DFT results

At the LDA level, a V_Se[0] center (site 1 of 3) in ordered In₀.₇₅Ga₀.₂₅Te₀.₂₅Se₀.₇₅ (space group No. 156) (32-atom cell, from the pure elements) (remark: doubtful: it includes the strain energy of another functional's geometry) shows a formation enthalpy of 2.59 eV.

According to PBE, a V_Sc[0] center in ScRuP (space group No. 189) (27-atom cell, from the pure elements) (remark: doubtful: it includes the strain energy of another functional's geometry) has a formation enthalpy of 3.32 eV.

At the LDA level, a Mo_W[0] center (next to 4 S and 2 Se) in ordered W₀.₅Mo₀.₅S₁.₂₅Se₀.₇₅ (space group No. 6) (24-atom cell, from the pure elements) (remark: doubtful: it includes the strain energy of another functional's geometry) shows a formation enthalpy of -0.31 eV.

At the PET-OMat-S+D3(BJ) (machine-learned potential) level, a neutral Se interstitial in WMoS2Se2 (space group P3m1) (24-atom cell, from the pure elements) shows a formation enthalpy of 3.19 eV.

At the PBEsol level, a neutral P vacancy in Y2PCl3 (space group P4/mmm) (24-atom cell, from the pure elements) shows a formation enthalpy of 1.71 eV.

At the PET-OMat-S (machine-learned potential) level, a N_C[0] center in HfZrCN (space group No. 160) (28-atom cell, from the pure elements) shows a formation enthalpy of -1.61 eV.

According to RPBE, an Oᵢ[0] center in YCdInO₄ (space group No. 160) (28-atom cell, from the pure elements) (remark: doubtful: it includes the strain energy of another functional's geometry) has a formation enthalpy of 1.56 eV.

At the PBE+D3(BJ) level, a Sᵢ[0] center in HfSSe (space group No. 156) (27-atom cell, from the pure elements) shows a formation enthalpy of 1.51 eV.

At the SevenNet-l3i5+D3(BJ) (machine-learned potential) level, a Se_S[0] center (site 4 of 4) in W₃S₄Se₂ (space group No. 156) (36-atom cell, from the pure elements) shows a formation enthalpy of 0.56 eV.

According to PET-OMat-S (machine-learned potential), a Gaᵢ[0] center in Ga₂AlAs₂Sb (space group No. 8) (36-atom cell, from the pure elements) has a formation enthalpy of 1.26 eV.

According to r2SCAN, a neutral N interstitial in TiAl (space group P-6m2) (36-atom cell, Ti-rich) has a formation enthalpy of -2.12 eV.

According to LDA, an Oᵢ[0] center in rock-salt GaN (space group No. 225) (32-atom cell, Ga-rich) (remark: doubtful: it includes the strain energy of another functional's geometry) has a formation enthalpy of -0.47 eV.

At the r2SCAN level, a Ru_Y[0] center in YRu₃B₂ (space group No. 191) (36-atom cell, from the pure elements) (remark: doubtful: it includes the strain energy of another functional's geometry) shows a formation enthalpy of 2.55 eV.

According to PBE, a V_Cu[0] center (site 1 of 2) in kesterite-type Cu₂ZnSnSe₄ (32-atom cell, from the pure elements) has a formation enthalpy of 0.50 eV.

At the PET-OMat-S (machine-learned potential) level, a neutral Si vacancy in Zr2CSi (space group Pmc21) (32-atom cell, from the pure elements) shows a formation enthalpy of 0.87 eV.

At the PBEsol level, a neutral O interstitial in w-BN (space group P63mc) (36-atom cell, B-rich) shows a formation enthalpy of 6.18 eV.

At the r2SCAN level, a V_Si[0] center in CaF2-type CoSi₂ (48-atom cell, Si-rich) shows a formation enthalpy of 2.50 eV.

At the PBE level, a V_Pd[0] center in BaPdF₄ (space group No. 140) (24-atom cell, from the pure elements) shows a formation enthalpy of 1.77 eV.

According to LDA, a Siᵢ[0] center in HfSiS (space group No. 129) (under -1% of biaxial strain in the (001) plane, 24-atom cell, from the pure elements) (remark: doubtful: it includes the strain energy of another functional's geometry) has a formation enthalpy of 5.27 eV.

At the LDA level, a neutral Ta vacancy in alpha-Ta2C (space group P-3m1) (27-atom cell, C-rich) (remark: doubtful: it includes the strain energy of another functional's geometry) shows a formation enthalpy of 4.59 eV.

At the PET-OMat-S+D3(BJ) (machine-learned potential) level, a V_As[0] center (site 2 of 4) in ordered In₀.₆Al₀.₄As₀.₈Sb₀.₂ (space group No. 8) (30-atom cell, from the pure elements) shows a formation enthalpy of 1.96 eV.

At the PET-OMAD-S+D3(BJ) (machine-learned potential) level, a V_P[0] center in Cu₃PSe₄ (space group No. 31) (32-atom cell, from the pure elements) shows a formation enthalpy of 1.82 eV.

According to r2SCAN+D3(BJ)-ATM, a neutral O vacancy (site 2 of 6) in Al3GaO6 (space group Cm) (40-atom cell, from the pure elements) has a formation enthalpy of 6.87 eV.

According to PBEsol, a Sc_Ta[0] center in ScTaC₂ (space group No. 194) (32-atom cell, from the pure elements) has a formation enthalpy of 1.21 eV.